DFT results

Compound & Case & Method & Remark & Lattice period along the armchair axis [Å] & Lattice period along the zigzag axis [Å] & Height difference h between the uppermost and lowermost atomic planes [Å] & Ferroelectric displacement of the metal atoms in the armchair direction [Å] & in-plane polarization P_2D [pC/m] & Electrostatic potential difference (top vacuum minus bottom vacuum) [V] \\
\hline
an SnS-type monolayer of Sn2SeTe (Sn and Se above, Sn and Te below) & relaxed from a polar start & r2SCAN+rVV10 & not checked against measurements & 4.627 & 4.335 & 2.87 & 0.346 & 291 & 0.015 \\
SnS-structured monolayer SnSiSSe with Si and S uppermost and Sn and Se lowermost & structure relaxed starting from a polar configuration & r2SCAN+rVV10 & not checked against measurements; another form is lower than the polar one & 4.904 & 3.639 & 2.77 & 0.745 & 530 & -1.001 \\
Janus monolayer PbGeS$_2$ of SnS type with Ge–S in the top sublayer and Pb–S in the bottom sublayer & structure relaxed starting from a polar configuration & r2SCAN+rVV10 & not checked against measurements; another form is lower than the polar one & 4.361 & 3.888 & 2.77 & 0.423 & 334 & -1.365 \\
SnS-structured monolayer SiGeSeTe with Si and Te uppermost and Ge and Se lowermost & structure relaxed starting from a polar configuration & PBEsol & not checked against measurements; another form is lower than the polar one & 4.112 & 4.004 & 2.77 & 0.235 & 327 & -0.115 \\